Calculated properties

OFR2 run on W4Si3C in Fmm2 finished: calculated band gap = 0.00 eV